CH3CH2OH* → CH3CHOH* + H* on Rh(111) at a MeCp precoverage of 1.9 nm⁻², supercell area of 1.57 nm²
functional: harmonic transition-state theory on rev-vdW-DF2
remark: this method missed its lab check on clean surfaces' barriers
log10 of the rate constant of the forward reaction in s⁻¹ at 200 °C: 7.5
log10 of the rate constant of the forward reaction in s⁻¹ at 300 °C: 8.5
log10 of the rate constant of the forward reaction in s⁻¹ at 400 °C: 9.2
lg(k_rev/s⁻¹) at 300 °C, site-normalised, unit coverages: 7.4